La2Pd2ZnSn (Pc) was studied in r²SCAN, where its N(E) within ~0.4 eV of E<sub>F</sub> equals 0.616 states/eV per atom.